DFT results

Calculations on Sn$_2$Mg$_3$Ba [C2/m] with DFT-r2SCAN yield a states at the Fermi level per eV per atom of its element (Ba 5d) of 0.22, a states at the Fermi level per eV per atom of its element (Sn 5s) of 0.032 and a states at the Fermi level per eV per atom of its element (Sn 5p) of 0.26.